ωB97M-V with measured sublimation enthalpies and rev-vdW-DF2's formation energy of the solid gives the reaction Sc(Me-amd)3(g) + 3 SiH2I2(g) → ScSi(s) + 2 SiHI3(g) + 4 C2H2(g) + 4 HCN(g) + 19/2 H2(g) + N2(g) (Me-amd: N,N'-dimethylacetamidinate) (remark: this method missed its lab check) an enthalpy change of the reaction at 298 K of 17.74 eV.